Computed values

When a bilayer of GaSe-type Ga2SSe (S-Ga-Ga-Se from the bottom) on H-MoTe2 in AbA BaaB stacking (stacking sequence read from the bottom up, capital letters denote anions, lattice-matched by strain) is calculated with HSE06 on r²SCAN+rVV10 geometries (remark: not checked against measurements), the calculated band gap is 1.3 eV.